interstitial-type O defect near the boundary of non-crystalline HfO2 on non-crystalline InGaZn4O7, 0.1 Å into the amorphous HfO2 from interface 2, bonded to 1 O in charge +2 and to 2 Hf + 1 In in charge -2, E_F at the VBM of amorphous InGaZn4O7, vs. O2 molecules
functional: HSE06
remark: one site in one model; the defect moves or rebonds away from this site; not converged with the cell's size; not checked against measurements
E_form(q = -2): 4.23 eV

Si(001) with an overlayer of Si4O5N2, Si atom (bonded to 2 O at 1.62 to 1.63 Å and 2 Si at 2.37 to 2.42 Å; bonded to the added O; 0.9 Å into the Si from the interface) at a regular Si-Si bond with added O (charge 0; 0.9 Å into the Si from the interface) in a stack
functional: HSE06 ΔSCF
remark: atoms' shifts narrowly missed their lab check; one small model of the interface; the frozen core made Si's shifts 12% too large in test molecules
Si 2p CLS vs. the average BE inside defect-free Si: 1.86 eV

GaN capped with Si3N4 on its polar surfaces, Si dangling bond (backed by three N) with added OH (charge 0; 1.4 Å into the amorphous Si3N4 from the interface at the N face (000-1) of GaN; nearest its centre are O at 0.5 Å, H at 1.0 Å and Si at 1.3 Å) in a stack
functional: PBEsol on HSE06 geometries
remark: atoms' shifts narrowly missed their lab check; one small model of the interface
Si 2p ΔBE due to the defect (initial state, single atom, r = 1.3 Å from the defect centre): 0.33 eV
N 1s ΔBE due to the defect (initial state, single atom, r = 2.4 Å from the defect centre): -0.01 eV
initial-state N 1s BE shift due to the defect for the atom with the lower of 2 distinct values 2.5 Å from its center: -0.07 eV
initial-state N 1s core-level shift (CLS) in binding energy due to the defect for a single atom at 2.5 Å from its centre (higher in value of 2 inequivalent sites there): 0.03 eV
N 1s ΔBE due to the defect (initial state, single atom, r = 2.6 Å from the defect centre): 0.03 eV
N 1s ΔBE due to the defect (initial state, single atom, r = 3.0 Å from the defect centre): 0.07 eV

bare Ru(0001), band of the skeletal bend at CH bonded to two C and Ru (mixed with the Ru-C stretch of CH bonded to two C and Ru; the lower in wavenumber of 2 such; 2 modes per cell) at the reacting site before the step C5H5* + H* → CpH (earlier: CpH dissociates at a bond to H), 1.0 nm² cell
functional: r²SCAN+rVV10
remark: not checked against measurements
out-of-plane IR intensity per cell: 0.1 km/mol

clean (100) surface of TiN, one impact of a neutral 25 eV Xe atom, incident along the normal, aimed at a point 0.1 Å from the highest Ti atom, on a line that passes 0.10 Å from Ti 0.2 Å below the top and 0.10 Å from N 2.2 Å below the top, slab at 0 K
functional: r²SCAN molecular dynamics
remark: not checked against measurements; one trajectory, not a mean
number of slab bonds that remain broken: 0.00

amorphous indium gallium zinc oxide with an atomic ratio of In:Ga:Zn = 2:1:3, O atom (bonded to 4 In; 3.20 Å from the defect) at an O vacancy (charge +2; the missing O was bonded to 3 In and 1 Zn; nearest metals Zn at 2.1 Å, In at 2.2 Å, In at 2.4 Å, In at 2.6 Å and In at 3.5 Å)
functional: r2SCAN
remark: not checked against measurements; a learned potential made the glass; includes a lasting rearrangement of the glass; without the cell's charged background, about 0.2 eV higher per unit of positive charge; with the core hole its sign may differ
O 1s binding energy shift without final-state effects, relative to the O average in the defect-free film: 0.56 eV
O 1s BE shift (initial state only, same atom, defective minus pristine): 0.33 eV

monoclinic HfO2, tin–tin defect pair (Sn(Hf)–Sn(Hf)), charge -2, atom: Sn with 7 O at 2.16 to 2.63 Å, part of the defect
functional: r2SCAN
net Bader charge on Sn in the ground state: 1.54 e

N replacing O near the interface of an amorphous Al2O3 layer on amorphous In3GaZn2O8, d_int = 2.4 Å (in a-In3GaZn2O8, from interface #1)
functional: HSE06
remark: one site in one model; a metastable level; the glass itself may hold the carrier; includes a wider rearrangement of the stack; this method missed its lab check
(+4/+3) charge transition level above the a-In3GaZn2O8 VBM: 1.97 eV
(+3/+2) charge transition level above the a-In3GaZn2O8 VBM: 1.75 eV
(+2/+1) charge transition level above the a-In3GaZn2O8 VBM: 2.10 eV
(+1/0) charge transition level above the a-In3GaZn2O8 VBM: 1.53 eV

dissociation step HCp(ad) → Cp(ad) + H(ad) on the Si/Ti termination of Ti5Si3(0001)
functional: harmonic transition-state theory on rev-vdW-DF2
remark: this method missed its lab check on barriers; the program warned about an electronic state
log10(k_f/s⁻¹) at 200 °C: 8.7
log10(k_f/s⁻¹) at 300 °C: 9.5
log10(k_f/s⁻¹) at 400 °C: 10.0
log10 of the reverse rate constant in s⁻¹ at 300 °C, per site at unit coverages: -3.3
log10 of the probability of reaction per surface impingement from the gas at 300 °C: 0.0

gas-phase oxidative addition MoHCp(CO)2 + CH3OH → MoH2(CH3O)Cp(CO)2
functional: ωB97X-D3(BJ)
remark: a species has a lower, rearranged form
Hirshfeld (stockholder) charge of molybdenum in the product: 0.41 e

the reaction AlH(CH3)2* → Al(CH3)2* + H* on Al-terminated RuAl(100) precovered with 22.3 Ru per nm², 1.07 nm² cell
functional: harmonic transition-state theory on RPBE//rev-vdW-DF2
remark: a bond is so stretched that an adsorbate may be little more than its pieces; the program warned about an electronic state; an adsorbed state may be short-lived; it may split as it lands; the layer has a lower arrangement that the search missed; the layer is metastable
log10(k_f/s⁻¹) at 200 °C: 10.3
log10(k_f/s⁻¹) at 300 °C: 10.8
log10(k_f/s⁻¹) at 400 °C: 11.2

amorphous phase of GeSe2, reaction Se-Se + HCl → Se-Cl + H-Se of one molecule with one Se-Se bond, at one 2.35 Å bond picked as typical, with the attacked Se bonded to 1 Se and 1 Ge, and the leaving Se to 1 Se and 1 Ge at an angle of 96° to the bond, with the molecule beside it, before it reacts
functional: r²SCAN+rVV10
remark: a learned potential made the glass
Bader charge on Se at the site of attack: -0.23 e
net atomic charge of the leaving Se from Bader analysis: -0.19 e
Bader charge of the molecule-derived Cl: -0.39 e
Bader charge of the transferred hydrogen: 0.30 e

amorphous indium gallium zinc oxide with an atomic ratio of In:Ga:Zn = 2:3:1, Zn atom (bonded to 4 O; 4.00 Å from the defect) at interstitial H (charge +1; as a hydroxyl; nearest metals Zn at 2.5 Å, In at 2.7 Å, Zn at 2.7 Å, In at 2.8 Å and Ga at 3.1 Å)
functional: HSE06 on r²SCAN geometries
remark: such values missed their lab check; a learned potential made the glass; includes a lasting rearrangement of the glass
⁶⁷Zn quadrupole coupling C_Q (eQV_zz/h): 21.1 MHz

layered hexagonal ZnO alloyed with Ca (8.33% of the cation sublattice), flat layers imposed, wz (0001) in-plane lattice, ε_∥ = +3%, 1 SQS, Zn44Ca4O48
functional: r²SCAN+rVV10
ECN of Zn: 3.8
average bond length of Zn: 1.966 angstrom
ECN of Ca: 4.7
average bond length of Ca: 2.201 angstrom
ECN of O: 3.7
average bond length of O: 1.978 angstrom

zinc-blende GaP (F-43m), O on P's site, charge +1
functional: r²SCAN + T-matrix
remark: not checked against measurements; the defect's scattering is probably a little low; a charged defect's resonance can depend on the cell's size
lowest phonon scattering resonance frequency (sharp or broad) from phase-shift analysis: 1.8 THz

p(2×2) asymmetric-dimer reconstruction of clean Ge(100), C atom (bonded to 3 H and S) of intact adsorbed MeSH, adsorbate coverage of 0.78 per nm²
functional: PBEsol ΔSCF on r²SCAN+rVV10 geometries
remark: its lab check passed, but had no case like this; less sure, as electrons probably drifted into a level that the hole pulls down
C 1s binding energy (referenced to the vacuum level of the adsorbate-free surface, calibrated to one measured line): 290.39 eV

3C-SiC (F-43m), O on C's site, net spin 0 μB at charge +2 and 1 μB at charge +1
functional: HISS
remark: such values missed their lab check
E_em^vert (e⁻ capture, initial q = +2): 0.22 eV
vertical excitation energy from the defect level to the CBM, initial charge state +1: 0.46 eV
vertical optical emission energy, defect to valence band, charge +1 before capture: 2.29 eV
E_abs for hole photoemission to the valence band from q = +2 (vertical): 2.53 eV

wurtzite ZnO, lithium–aluminum defect pair (Li(Zn)–Al(Zn)), charge 0, Cs symmetry, atom: the defect's Li, with 4 O as neighbours
functional: r2SCAN
on-site force constant along the stiffest axis (all other atoms fixed): 5.51 eV/Å²
on-site force constant along the intermediate principal axis (all other atoms fixed): 5.27 eV/Å²
minimum principal value of the onsite force-constant tensor Φ_ii (all other atoms clamped): 3.64 eV/Å²

Ru2Al3 (I4/mmm), freestanding 0.44-nm-thick (110)-oriented thin film, 2-atomic-layer-thick film
functional: r2SCAN
remark: magnetic here, unlike the bulk, perhaps spuriously; functionals differ widely on its moments
electronic density of states at the Fermi energy, N(E_F): 0.741 states/(eV atom)

amorphous Ga2O3, O atom (bonded to 3 Ga; 2.55 Å from the defect) at an O vacancy (charge +2; the missing O was bonded to 3 Ga; nearest metals Ga at 2.4 Å, Ga at 2.5 Å, Ga at 2.7 Å, Ga at 3.1 Å and Ga at 3.7 Å)
functional: r2SCAN
remark: not checked against measurements; a learned potential made the glass; includes a lasting rearrangement of the glass; without the cell's charged background, about 0.2 eV higher per unit of positive charge; with the core hole its sign may differ
O 1s binding energy shift without final-state effects, relative to the O average in the defect-free film: 0.74 eV
O 1s BE shift (initial state only, same atom, defective minus pristine): 0.61 eV

wurtzite GaN (P6_3mc), zinc–zinc defect pair (Zn(Ga)–Zn(Ga)), most stable configuration of each charge state
functional: r2SCAN
remark: not checked against measurements
V_rel (q = 0): 2.2 Å^3
biaxial strain coefficient of the formation energy, (001) plane, tensile strain positive, charge state q = 0: 25 meV/%
strain derivative of the defect formation energy for uniaxial stress along [100] (tensile strain positive), charge state 0, minimum over defect orientations: 6 meV/%
highest slope of formation energy vs. tensile strain among defect orientations, uniaxial stress along [100], charge 0: 12 meV/%

gas-phase ligand exchange Ir(Me-amd)(CO)2 + Si2H6 → IrH(CO)2 + CH3NC(CH3)N(CH3)SiH2SiH3, Me-amd: N,N'-dimethylacetamidinate
functional: r²SCAN-D4//ωB97X-D3(BJ)
remark: not checked against measurements
Δ_rH(298 K): 125.9 kJ mol⁻¹

Mn at a Σ = 13 (510)[001] symmetric tilt GB in body-centred cubic Mo, areal solute density 1/0.76 nm⁻²
functional: r2SCAN
remark: this method missed its lab check
segregation energy at the most stable site, relative to a substitutional site in bulk Mo (negative = favorable segregation): -0.41 eV

F-bearing amorphous Al2O3, rearranged, one impact of a neutral 25 eV Ar atom, incident at 90° to the surface plane, undeflected path 1.32 Å from F and 1.45 Å from Al, respectively 0.7 Å above and 0.5 Å below the highest host atom, depth positive below that atom, target temperature 0 K
functional: r²SCAN molecular dynamics
remark: one trajectory, not a mean; a learned potential made the glass
PE gain (t = 37 fs): 7.98 eV
PE gain (t = 42.1 fs): 8.78 eV
PE gain (t = 72.7 fs): 14.75 eV
PE gain (t = 108.1 fs): 12.54 eV
PE gain (t = 122.8 fs): 10.95 eV
PE gain (t = 153.3 fs): 8.79 eV